{"formula": "BiGaTeO6", "sg": "P312", "xc": "DFT (r2SCAN)", "remark": "without LO-TO splitting", "maximum zone-center phonon frequency (no LO-TO splitting) [cm⁻¹]": 705}
{"formula": "NbAg4", "sg": "I4/m", "xc": "PET-OMAD-S (machine-learned potential)", "remark": "without LO-TO splitting", "maximum zone-center phonon frequency (no LO-TO splitting) [cm⁻¹]": 187}
{"formula": "ZrGa2", "sg": "#63", "xc": "hybrid DFT (HSE06)", "remark": "without LO-TO splitting", "maximum zone-center phonon frequency (no LO-TO splitting) [cm⁻¹]": 253}
{"formula": "Na2CaHfTe4", "sg": "#10", "case": "at 4 GPa", "xc": "DFT (PBEsol)", "remark": "without LO-TO splitting", "maximum zone-center phonon frequency (no LO-TO splitting) [cm⁻¹]": 233}
{"formula": "Rb2TaSI5", "sg": "#107", "case": "on the lattice of Rb2TaSBr5", "xc": "rev-vdW-DF2", "remark": "without LO-TO splitting", "maximum zone-center phonon frequency (no LO-TO splitting) [cm⁻¹]": 474}
{"formula": "RbLiMg3O4", "sg": "#8", "xc": "hybrid DFT (HSE06)", "remark": "without LO-TO splitting", "maximum zone-center phonon frequency (no LO-TO splitting) [cm⁻¹]": 634}
{"formula": "TaNi6Sn", "sg": "P4/mmm", "xc": "DFT (r2SCAN)", "remark": "without LO-TO splitting", "maximum zone-center phonon frequency (no LO-TO splitting) [cm⁻¹]": 261}
{"formula": "Al3PAs2", "sg": "Imm2", "case": "-1.5% biaxial strain in the (001) plane", "xc": "DFT (r2SCAN)", "remark": "without LO-TO splitting", "maximum zone-center phonon frequency (no LO-TO splitting) [cm⁻¹]": 431}